DFT results

Q: What does HISS give for interstitial H next to interstitial O in beta-Si3N4 (space group P63/m) (net spin 1 μB at charge -2 and 0 μB at charge -3, in a metastable form at charge -3) (remark: one charge is never the lowest (negative U); the pair isn't bound at some charges; such values missed their lab check)?
A: The emission width at 0 K (hole capture at charge -3) is 0.83 eV.

Task: estimate the HSE06 result for an As atom occupying an O lattice site (As_{O}) in m-HfO2 (3-fold Hf-coordinated O site, mean distance 2.08 Å, total magnetic moment 1 μB for q = 0 and 0 μB for q = -1) (remark: one charge is never the lowest (negative U); the host also self-traps holes; such values missed their lab check).
Answer: emission width at 0 K (hole capture at charge -1) 0.49 eV

Task: estimate the DD-r²SCAN result for an O interstitial (O_{i}) in α-quartz SiO2 (overall spin moment 1 μB when the defect charge is -1, 0 μB when it is -2, metastable arrangement when it is -1) (remark: such values missed their lab check).
Answer: emission width at 0 K (electron capture at charge -1) 0.80 eV and emission width at 0 K (hole capture at charge -2) 0.71 eV

Task: estimate the DD-r²SCAN result for a Hf atom occupying an Al lattice site (Hf_{Al}) in alpha-Al2O3 (space group R-3c, no. 167) (spin magnetic moments of 0 and 1 μB in charge states +1 and 0, respectively) (remark: such values missed their lab check).
Answer: emission width at 0 K (electron capture at charge +1) 0.73 eV and emission width at 0 K (hole capture at charge 0) 0.73 eV

Task: estimate the r2SCAN result for Au on In's site in zinc-blende InP (space group F-43m) (net spin 3 μB at charge +1 and 2 μB at charge 0) (remark: the spin is unsure; a lower electronic state was found; one charge would lose its carrier to a band; such values missed their lab check).
Answer: emission width at 0 K (electron capture at charge +1) 0.11 eV

Task: estimate the r2SCAN result for Be on C's site in 4H-SiC (space group P63mc) (on the quasi-cubic site of C, net spin 0 μB at charge +4 and 1 μB at charge +3) (remark: it has rearranged away from the named sites; an unsure charge correction; such values missed their lab check).
Answer: emission width at 0 K (electron capture at charge +4) 0.34 eV

Q: What does HISS give for C on Si's site next to interstitial H in diamond cubic Si (space group Fd-3m) (net spin 0 μB at charge +1 and 1 μB at charge 0) (remark: such values missed their lab check)?
A: The emission width at 0 K (electron capture at charge +1) is 0.11 eV and the emission width at 0 K (hole capture at charge 0) is 0.16 eV.

Task: estimate the r2SCAN result for Mo on Ga's site in wurtzite GaN (space group P63mc) (net spin 1 μB at charge +2 and 2 μB at charge +1) (remark: such values missed their lab check).
Answer: emission width at 0 K (electron capture at charge +2) 0.45 eV